First-principles data

| crystal | system | theory | remark | ⁷¹Ga quadrupole coupling C_Q (eQV_zz/h) [MHz] | asymmetry parameter η of the electric field gradient tensor |
|---|---|---|---|---|---|
| underdense amorphous InGaZnO₄ of density 5.53 g/cm³ | Ga atom (neighbours O at 1.84, 1.84 and 1.86 Å; H at 1.63 Å; nearest metal In at 3.04 Å; 1.63 Å from the defect) at an O vacancy holding two H (charge 0; as two H on metals; the missing O was bonded to 2 In, 1 Ga and 1 Zn; nearest metals Ga at 1.7 Å, Zn at 2.1 Å, In at 2.5 Å, In at 2.8 Å and Ga at 2.9 Å) | LAK on r2SCAN geometries | such values missed their lab check; a learned potential made the glass | -12.6 | 0.30 |